HSE06 predicts that N on O's site in amorphous In-Ga-Zn oxide (In:Ga:Zn = 2:2:1) (at an O site originally bonded to Ga at 1.83 Å, Zn at 1.99 Å, In at 2.18 Å) (remark: a learned potential made the glass; not checked against measurements, and a related check on crystals missed; the RPA puts such levels lower in energy; one site in one model) has an Ec − ε(+1/−1) of 0.79 eV.
HSE06 (relaxed in HSE06) gives an interstitial O2 molecule in a-InGaZnO of composition In:Ga:Zn = 1:3:6 (adjacent to a void, where the charge 0 state is a triplet O2 molecule with no metal bound to either O) (remark: a learned potential made the glass; not checked against measurements, and a related check on crystals missed; one site in one model) an Ec − ε(0/−2) of 0.51 eV, an Ec − ε(0/−1) of 0.44 eV and an Ec − ε(−1/−2) of 0.59 eV.